{"formula": "a-TiO2 with a surface OH coverage of 4.1 per nm²", "case": "reaction O-H* + Hf(NMe2)4 → O-Hf(NMe2)3* + HNMe2 (Hf(NMe2)4 = tetrakis(dimethylamido)hafnium) at a full inhibitor layer of 3-hexyne (bound by hexyne + H* → C6H11*; 2.7 per nm²), lateral cell area 1.46 nm², under 10 Pa of gas", "xc": "transition-state theory on r2SCAN+rVV10", "remark": "not checked against measurements; an unconfirmed saddle; one patch of a glass that a learned potential made; with estimated vibrations", "Arrhenius activation energy of the reaction from the adsorbed state (250 °C) [eV]": 0.77, "log10 of the prefactor of the reaction from the adsorbed state in s⁻¹ (250 °C)": 8.7, "log10 of the rate constant of the reaction from the adsorbed state in s⁻¹ (250 °C)": 1.3, "log10 of the reaction probability per collision (250 °C)": -12.4}
{"formula": "methylated a-SiO2 slab modeling SiOCH, bearing 2.8 Si-CH3 groups and 1.4 OH groups per nm²", "case": "reaction OH* + tBuCOOH → O2CtBu* + H2O (tBuCOOH = pivalic acid), lateral cell area 1.45 nm², under 10 Pa of gas", "xc": "transition-state theory on optB88-vdW//r2SCAN+rVV10", "remark": "r2SCAN+rVV10 missed its lab check on sticking probabilities; one patch of a glass that a learned potential made; the slab may have a lower form", "Arrhenius activation energy of the reaction from the adsorbed state (250 °C) [eV]": 1.07, "log10 of the rate constant of the reaction from the adsorbed state in s⁻¹ (250 °C)": 1.8, "log10 of the reverse rate constant in s⁻¹ (250 °C)": 7.2, "log10 of the reaction probability per collision (250 °C)": -6.8}
{"formula": "β-Si3N4(0001) with 6.0 OH and 6.0 NH per nm²", "case": "reaction OH* + EtOH → OEt* + H2O (EtOH = ethanol), 1.50 nm² cell, gas at 10 Pa", "xc": "transition-state theory on HSE06-D3(BJ)//r2SCAN+rVV10", "remark": "r2SCAN+rVV10 missed its lab check on sticking probabilities; the slab has a lower form", "Arrhenius activation energy of the reaction from the adsorbed state (250 °C) [eV]": 2.14, "log10 of the rate constant of the reaction from the adsorbed state in s⁻¹ (250 °C)": -8.6, "log10 of the reverse rate constant in s⁻¹ (250 °C)": -6.3, "log10 of the reaction probability per collision (250 °C)": -19.2}
{"formula": "bare Ru(0001)", "case": "reaction Ru(EtCp)2 → C14H17Ru* + H* (by C-H scission; Ru(EtCp)2 = bis(ethylcyclopentadienyl)ruthenium) at a full inhibitor layer of 1,2-ethanedithiol (bound by ethanedithiol → C2H5S2* + ½ H2; 3.2 per nm²), 1.57 nm² cell, gas at 10 Pa", "xc": "transition-state theory on rev-vdW-DF2//r2SCAN+rVV10", "remark": "not checked against measurements; the inhibitors move aside, over an unknown barrier; with estimated vibrations", "Arrhenius activation energy of the reaction from the adsorbed state (250 °C) [eV]": 0.89, "log10 of the rate constant of the reaction from the adsorbed state in s⁻¹ (250 °C)": 4.3, "log10 of the reaction probability per collision (250 °C)": -8.7}
{"formula": "a-HfO2 with a surface OH coverage of 6.7 per nm²", "case": "reaction [C6H6N]* + Hf(MeCp)2Me2 → Me* + [C6H6N]Hf(MeCp)2Me (Hf(MeCp)2Me2 = dimethylbis(methylcyclopentadienyl)hafnium) at a full inhibitor layer of aniline (bound by aniline + OH* → C6H6N* + H2O; 4.2 per nm²), less one molecule per cell,, lateral cell area 1.19 nm², under 10 Pa of gas", "xc": "transition-state theory on rev-vdW-DF2//r2SCAN+rVV10", "remark": "not checked against measurements; from a constrained structure, not a true saddle; one patch of a glass that a learned potential made; with estimated vibrations", "Arrhenius activation energy of the reaction from the adsorbed state (250 °C) [eV]": 1.85, "log10 of the rate constant of the reaction from the adsorbed state in s⁻¹ (250 °C)": -6.6, "log10 of the reverse rate constant in s⁻¹ (250 °C)": -2.3, "log10 of the reaction probability per collision (250 °C)": -19.1}
{"formula": "bare TiN(100)", "case": "reaction MoF6 → MoF6* (between the inhibitors) at a full inhibitor layer of butanal (bound by butanal → C4H7O* + ½ H2; 5.6 per nm²), 1.78 nm² cell, gas at 10 Pa", "xc": "transition-state theory on r2SCAN+rVV10", "remark": "not checked against measurements; from a constrained structure, not a true saddle; the adsorbed precursor is ionized, so this holds only at about one per cell; the top may be a constrained point on the way into the layer; with estimated vibrations", "Arrhenius activation energy of the reaction from the adsorbed state (400 °C) [eV]": 0.69, "log10 of the prefactor of the reaction from the adsorbed state in s⁻¹ (400 °C)": 12.2, "log10 of the rate constant of the reaction from the adsorbed state in s⁻¹ (400 °C)": 7.0}
{"formula": "clean W(110)", "case": "reaction Mo(C6H6)2 → C12H11Mo* + H* (by C-H scission) at a full inhibitor layer of (dimethylamino)trimethylsilane (bound by SiMe3(NMe2) → SiC5H14N* + ½ H2; 2.0 per nm²), less one molecule per cell,, lateral cell area 1.48 nm², under 10 Pa of gas", "xc": "transition-state theory on r2SCAN+rVV10", "remark": "not checked against measurements; with estimated vibrations", "Arrhenius activation energy of the reaction from the adsorbed state (250 °C) [eV]": 0.10, "log10 of the prefactor of the reaction from the adsorbed state in s⁻¹ (250 °C)": 13.1, "log10 of the rate constant of the reaction from the adsorbed state in s⁻¹ (250 °C)": 12.1, "log10 of the reverse rate constant in s⁻¹ (250 °C)": 7.9}
{"formula": "Cu native-oxide surrogate, Cu2O(100) with 5.6 bridging OH per square nanometer", "case": "reaction O-H* + Mo(cht)(CO)3 → O-Mo(CO)3(cht·H)* (Mo(cht)(CO)3 = tricarbonyl(cycloheptatriene)molybdenum), lateral cell area 1.43 nm², under 10 Pa of gas", "xc": "transition-state theory on r2SCAN+rVV10", "remark": "this method missed its lab check on sticking probabilities; a higher saddle may lie on the way; with estimated vibrations", "Arrhenius activation energy of the reaction from the adsorbed state (250 °C) [eV]": 0.52, "log10 of the prefactor of the reaction from the adsorbed state in s⁻¹ (250 °C)": 11.8, "log10 of the rate constant of the reaction from the adsorbed state in s⁻¹ (250 °C)": 6.8, "log10 of the reverse rate constant in s⁻¹ (250 °C)": 9.2, "log10 of the forward rate per site in s⁻¹, ignoring the reverse reaction (250 °C)": 1.3}
{"formula": "a-Al2O3 with a surface OH coverage of 7.2 per nm²", "case": "reaction O-H* + SiH3Cl → O-SiH3* + HCl, lateral cell area 1.11 nm², under 10 Pa of gas", "xc": "transition-state theory on r2SCAN+rVV10", "remark": "this method missed its lab check on sticking probabilities; a higher saddle may lie on the way; includes a surface proton's move; one patch of a glass that a learned potential made; other bonds change too; the saddle may be that of another motion; the slab has a lower form", "Arrhenius activation energy of the reaction from the adsorbed state (250 °C) [eV]": 0.63, "log10 of the prefactor of the reaction from the adsorbed state in s⁻¹ (250 °C)": 12.5, "log10 of the rate constant of the reaction from the adsorbed state in s⁻¹ (250 °C)": 6.4}
{"formula": "clean Cu(111)", "case": "reaction Ru(tmm)(CO)3 → Ru(CO)3* + tmm* (Ru(tmm)(CO)3 = tricarbonyl(trimethylenemethane)ruthenium) at a full inhibitor layer of 2,2,6,6-tetramethyl-3,5-heptanedione (enol) (bound by Hthd → C11H19O2* + ½ H2; 1.3 per nm²), lateral cell area 1.48 nm², under 10 Pa of gas", "xc": "transition-state theory on optB88-vdW//r2SCAN+rVV10", "remark": "not checked against measurements; from a constrained structure, not a true saddle; the inhibitors move aside, over an unknown barrier; the top may be a constrained point on the way into the layer; with estimated vibrations", "Arrhenius activation energy of the reaction from the adsorbed state (250 °C) [eV]": 1.03, "log10 of the rate constant of the reaction from the adsorbed state in s⁻¹ (250 °C)": 3.1, "log10 of the reverse rate constant in s⁻¹ (250 °C)": -2.1, "log10 of the reaction probability per collision (250 °C)": -11.7}
{"formula": "clean Mo(110)", "case": "reaction [C4H9S]* + InMe3 → Me* + [C4H9S]InMe2 (InMe3 = trimethylindium) at a full inhibitor layer of butanethiol (bound by BuSH → C4H9S* + ½ H2; 5.9 per nm²), lateral cell area 1.54 nm², under 10 Pa of gas", "xc": "transition-state theory on optB88-vdW//r2SCAN+rVV10", "remark": "not checked against measurements; from a constrained structure, not a true saddle; the top may be a constrained point on the way into the layer; with estimated vibrations", "Arrhenius activation energy of the reaction from the adsorbed state (250 °C) [eV]": 3.27, "log10 of the rate constant of the reaction from the adsorbed state in s⁻¹ (250 °C)": -19.4, "log10 of the reaction probability per collision (250 °C)": -31.6}